Computed values

PBEsol predicts that the band of the symmetric C-H stretch of CH3 bonded to N (6 modes per cell) at the reacting site after the step O-H* + HfCp(NMe2)3 → O-Hf(NMe2)3* + CpH on α-cristobalite SiO2(101) with 4.9 single silanols per nm² (1.6 nm² cell) (remark: the product may have lower forms) has a mean length of the stretching bonds of 1.111 Å.
rev-vdW-DF2 predicts that the band of the O-H stretch of hydrogen-bonded OH bonded to two Zn (one mode per cell) at the reacting site after the step O-HfCl3* + H2O → O-HfCl2(OH)* + HCl (earlier: HfCl4 binds at O-H and loses Cl as HCl) on a-InGaZnO4 (6.9 OH/nm²) (A_cell = 1.2 nm²) (remark: one small patch, and a learned potential made the glass; other bonds also changed, which the equation doesn't show; the product may have lower forms) has a mean length of the stretching bonds of 0.990 Å.
rev-vdW-DF2 gives the band of the antisymmetric C-H stretch of CH3 bonded to two Ru (one mode per cell) at the reacting site after the step AlMe3 → AlMe2* + Me* on Ru(0001) (clean) (A_cell = 1.0 nm²) (remark: the product may have lower forms) a mean length of the stretching bonds of 1.106 Å.
rev-vdW-DF2 gives the band of the antisymmetric Hf-O stretch of O bonded to two Hf (one mode per cell) at the reacting site after the step HfCl3* → HfCl2* + Cl* (earlier: HfCl4 dissociates at its bond to Cl) on bare monoclinic HfO2(-111) (1.3 nm² cell) (remark: the product may have lower forms) a mean length of the stretching bonds of 1.948 Å.
r²SCAN+rVV10 predicts that the band of the N-C stretch of CH3 bonded to N (mixed with the C-C stretch of CH3 bonded to C; the 3rd highest in wavenumber of 3 such; 2 modes per cell) at the reacting site after the step N-H* + Hf(NEtMe)4 → N-Hf(NEtMe)3* + HNEtMe on β-Si3N4(0001) with 6.0 NH2 and 6.0 NH per nm² (1.5 nm² cell) (remark: the product may have lower forms) has a mean length of the stretching bonds of 1.457 Å, a Cartesian force constant between the bond's two atoms (along the bond) of 18.8 eV/Å² and a share of the named motion in the band of 40 %.
r²SCAN+rVV10 predicts that the band of the antisymmetric N-C stretch of CH3 bonded to N (mixed with the bend of CH bonded to two C and Hf; rock of CH3 bonded to N; the 3rd highest in wavenumber of 3 such; one mode per cell) at the reacting site after the step HfCp(NMe2)3 → Hf(C5H5)(NMe2)2* + NMe2* on bare Si(100), with buckled dimers (p(2×2)) (1.2 nm² cell) (remark: the product may have lower forms) has a mean length of the stretching bonds of 1.481 Å, a Cartesian force constant between the bond's two atoms (along the bond) of 16.8 eV/Å² and a share of the named motion in the band of 40 %.